ωB97M-V/SMD//B3LYP-D4 run on the aqueous cleavage of the Ge-Ge bond of Ge(GeH3)(OH)2-GeH3 (a cluster model of germanium) by water, 4 further explicit waters, in pure water, associative path (remark: this method missed its lab check) finished: ΔG of the reactant complex vs. separated reactants (25 °C) = 13.0 kJ/mol, Gibbs free energy of the first intermediate (adduct) relative to the separated reactants at 25 °C = 99.6 kJ/mol, relative Gibbs energy ΔG of INT2 (bond cleaved, incoming group bound to the central atom, 25 °C, separated reactants as zero) = 134.1 kJ/mol, relative free energy of the product complex (PC) at 25 °C, with the sum of the isolated reactants set to zero = 8.8 kJ/mol
LC-ωPBE-D3(BJ)/SMD//B3LYP-D4 run on aqueous Si–N hydrolysis (cluster: Si(NH2)3-NHBH2, model for: SiBN, reagent: H2O, assisting species: H3PO4), 3 further explicit waters, etchant at 1 mol/L, associative path (remark: this method missed its lab check) finished: ΔG of the reactant complex vs. separated reactants (25 °C) = -14.8 kJ/mol, ΔG of TS1 for Si-O bond formation at 25 °C with respect to the separate reactants = 1.4 kJ/mol, Gibbs free energy of the first intermediate (adduct) relative to the separated reactants at 25 °C = -26.3 kJ/mol, ΔG(TS2, 2 H transfers) vs. separated reactants at 25 °C = -21.6 kJ/mol, ΔG of the second intermediate vs. separated reactants (adduct, 25 °C) = -72.0 kJ/mol, ΔG(INT3, adduct) vs. separated reactants at 25 °C = -58.6 kJ/mol
ωB97M-V/C-PCM//B3LYP-D4 run on breaking of the Sc-N bond in a cluster model of ScN, Sc(OH)F(H2O)-NHSc(OH)2(H2O), on reaction with F⁻ in the aqueous phase, 3 further explicit waters, etchant at 1 mol/L, a path on which the metal first binds the new group (remark: this method missed its lab check; includes the metal's uptake of water; the metal may hold too few waters; forms with a further bridge, which can be much lower, were left out) finished: ΔG of the reactant complex vs. separated reactants (25 °C) = -88.9 kJ/mol, ΔG of TS1 for Sc-F bond formation at 25 °C with respect to the separate reactants = -59.3 kJ/mol, relative Gibbs energy ΔG of the intermediate (bond uncleaved, incoming non-water group bound to the metal, 25 °C, separated reactants as zero) = -123.4 kJ/mol, ΔG(TS2, Sc–N cleavage + H transfer) vs. separated reactants at 25 °C = -71.4 kJ/mol, relative free energy of the product complex (PC) at 25 °C, with the sum of the isolated reactants set to zero = -182.6 kJ/mol
LC-ωPBE-D3(BJ)/SMD//B3LYP-D4 run on aqueous Al–Sb oxidation reaction between Br2 and the AlCl2(H2O)–SbH2 molecular cluster model of AlSb, 3 further explicit waters, etchant at 1 mol/L, one-step oxidation (remark: this method missed its lab check; includes the metal's uptake of water; the metal may hold too few waters) finished: ΔG of the reactant complex vs. separated reactants (25 °C) = -2.0 kJ/mol, relative free energy of the product complex (PC) at 25 °C, with the sum of the isolated reactants set to zero = -344.9 kJ/mol
LC-ωPBE-D3(BJ)/SMD//B3LYP-D4 run on acid hydrolysis of the Ge-Ge bond of Ge(GeH3)2(OH)-GeH3 with H3O⁺ in aqueous solution (germanium cluster model), 3 further explicit waters, etchant at 1 mol/L, direct path with no adduct (remark: this method missed its lab check; probably too high, as the hydronium must stay beside the bond) finished: ΔG of the reactant complex vs. separated reactants (25 °C) = 14.3 kJ/mol, relative free energy of the transition state with respect to the separated reactants, Ge-O forms, Ge-Ge breaks and H transfers, 25 °C = 179.9 kJ/mol, relative free energy of the product complex (PC) at 25 °C, with the sum of the isolated reactants set to zero = 23.7 kJ/mol
PBE0-D3(BJ)/SMD//B3LYP-D4 run on the aqueous cleavage of the Si-O bond of Si(OSiH3)(OH)2-OSiH3 (a cluster model of SiO2) by OH⁻, 2 further explicit waters, etchant at 1 mol/L, associative path (remark: this method missed its lab check) finished: ΔG of the reactant complex vs. separated reactants (25 °C) = -28.8 kJ/mol, activation free energy ΔG‡ from the isolated reactants to TS1 at 25 °C (H transfer with formation of the Si-O bond) = 32.6 kJ/mol, free energy ΔG of the reaction intermediate referenced to infinitely separated reactants (adduct, 25 °C) = -2.8 kJ/mol, ΔG_TS2 relative to the free reactants (Si-O breaking, T = 25 °C) = 22.8 kJ/mol, relative free energy of the product complex (PC) at 25 °C, with the sum of the isolated reactants set to zero = -28.8 kJ/mol
ωB97M-V/C-PCM//B3LYP-D4 run on aqueous oxidation of the Si-Si bond of SiH-Si under the dimer of a nine-atom cage cut from Si(100) and capped with H (a cluster model of silicon) by peracetic acid, 3 further explicit waters, etchant at 1 mol/L, multistep oxidation (remark: this method missed its lab check) finished: ΔG of the reactant complex vs. separated reactants (25 °C) = 33.5 kJ/mol, G_rel (intermediate, scissile bond intact, 25 °C, zero at separated reactants) = 93.2 kJ/mol, free energy of the second transition state (formation of the Si-O bond with cleavage of the Si-Si and O-O bonds) with respect to the isolated reactants at 25 °C = 118.8 kJ/mol, relative free energy of the product complex (PC) at 25 °C, with the sum of the isolated reactants set to zero = -448.2 kJ/mol
ωB97M-V/C-PCM//B3LYP-D4 run on NH3-assisted H2O2 oxidation of the Si-Si bond of the Si model cluster SiH2F-SiH3 in aqueous solution, 3 further explicit waters, etchant at 1 mol/L, its parts already together, multistep oxidation (remark: this method missed its lab check) finished: ΔG of the reactant complex vs. separated reactants (25 °C) = 21.0 kJ/mol, Gibbs free energy of the first transition state (Si-O bond formation and 2 H transfers) relative to the separated reactants at 25 °C = 34.9 kJ/mol, free energy ΔG of the reaction intermediate referenced to infinitely separated reactants (adduct, 25 °C) = 4.2 kJ/mol, ΔG‡ of TS2 for Si–O formation with Si–Si cleavage, O–O cleavage and H transfer at 25 °C, measured from the separated reactants = 39.9 kJ/mol, relative free energy of the product complex (PC) at 25 °C, with the sum of the isolated reactants set to zero = -527.4 kJ/mol
LC-ωPBE-D3(BJ)/SMD//B3LYP-D4 run on wet-etch step in which liquid water breaks the Si-C bond of Si(OH)3-CH2Si(OH)3 (cluster model for SiC or SiCO), 3 further explicit waters, in pure water, associative path (remark: this method missed its lab check) finished: ΔG of the reactant complex vs. separated reactants (25 °C) = 10.2 kJ/mol, free energy ΔG of the reaction intermediate referenced to infinitely separated reactants (adduct, 25 °C) = 102.0 kJ/mol, Gibbs free energy change from the separate reactants to transition state 2 (Si–C bond rupture with 3 H transfers) at 25 °C = 181.0 kJ/mol, relative free energy of the product complex (PC) at 25 °C, with the sum of the isolated reactants set to zero = -66.2 kJ/mol
LC-ωPBE-D3(BJ)/SMD//B3LYP-D4 run on aqueous Ga–P oxidation reaction between H2O2 and the Ga(OH)2(H2O)–PH2 molecular cluster model of GaP, no further explicit waters, etchant at 1 mol/L, multistep oxidation (remark: this method missed its lab check; includes the metal's uptake of water; the metal may hold too few waters) finished: ΔG of the reactant complex vs. separated reactants (25 °C) = 8.9 kJ/mol, Gibbs energy of the first transition state relative to the separated reactants (Ga-O forms, Ga-O breaks and H transfer, 25 °C) = 67.3 kJ/mol, Gibbs free energy of the first intermediate (bond intact, new non-water ligand on the metal) relative to the separated reactants at 25 °C = 13.6 kJ/mol, ΔG(TS2, 3 H transfers) vs. separated reactants at 25 °C = 80.2 kJ/mol, ΔG of the second intermediate vs. separated reactants (bond intact, new ligand other than H2O on the metal, 25 °C) = 17.8 kJ/mol, Gibbs energy of the third transition state relative to the separated reactants (P-O forming, Ga-P breaking, O-O breaking and H transfer, 25 °C) = 117.0 kJ/mol
PBE0-D3(BJ)/SMD//B3LYP-D4 run on oxidation of GeH(SiH3)(OH)-SiH3 (cluster model of SiGe) at the Ge-Si bond by CH₃CO₃H in the presence of HF in water, 3 further explicit waters, etchant at 1 mol/L, its parts already together, multistep oxidation (remark: this method missed its lab check) finished: ΔG of the reactant complex vs. separated reactants (25 °C) = 17.0 kJ/mol, Gibbs free energy of the first transition state (Si-O bond formation and 3 H transfers) relative to the separated reactants at 25 °C = 60.7 kJ/mol, G_rel (intermediate, scissile bond intact, 25 °C, zero at separated reactants) = 57.3 kJ/mol, Gibbs energy of the second transition state relative to the separated reactants (Ge-O forms, Ge-Si breaks, O-O breaks and 3 H transfers, 25 °C) = 66.3 kJ/mol, relative free energy of the product complex (PC) at 25 °C, with the sum of the isolated reactants set to zero = -420.2 kJ/mol
ωB97M-V/C-PCM//B3LYP-D4 run on Hf-N cleavage by F⁻(aq) in HfF3-NH2 (oxidized Hf nitride surface, cluster model), 3 further explicit waters, etchant at 1 mol/L, a path on which the metal first binds the new group (remark: this method missed its lab check; includes the metal's uptake of water; the metal may hold too few waters) finished: ΔG of the reactant complex vs. separated reactants (25 °C) = -192.4 kJ/mol, ΔG of TS1 for Hf-F bond formation at 25 °C with respect to the separate reactants = -158.2 kJ/mol, relative Gibbs energy ΔG of the intermediate (bond uncleaved, incoming non-water group bound to the metal, 25 °C, separated reactants as zero) = -231.5 kJ/mol, ΔG_TS2 relative to the free reactants (Hf-N breaking, T = 25 °C) = -181.4 kJ/mol, relative free energy of the product complex (PC) at 25 °C, with the sum of the isolated reactants set to zero = -229.0 kJ/mol